Simulation summary

r2SCAN gives MgZnO2 (Pmc21) with H on 1.56% of the O sites (6.6×10²⁰ cm⁻³) (ordered alloy, periodic array of neutral dopants, site beside 2 Mg and 2 Zn, at the undoped r2SCAN lattice, site symmetry m, no spin-orbit coupling) (remark: the same calculation in HSE06 missed its lab check; another form is close in energy, and other methods may prefer it) an optical effective mass along a of the undoped host in the rigid-band approximation at the same electron concentration of 0.429 mₑ, a b-axis optical effective mass of the pure host with the Fermi level rigidly shifted to give the same electron density of 0.448 mₑ and a rigid-band optical mass m*_opt along c of the undoped crystal at matched electron density of 0.439 mₑ.